Computed values

ZnInGaO4 (R3m), Ce on Ga's site, ordered model, charge +1 by HSE06 (remark: its small supercell probably lowers the symmetry) -> on-site IFC of Ce (softest axis) 23.5 eV/Å², intermediate principal value of the onsite force-constant tensor Φ_ii of the cerium atom 23.5 eV/Å², largest eigenvalue of the on-site force-constant matrix of Ce 24.5 eV/Å²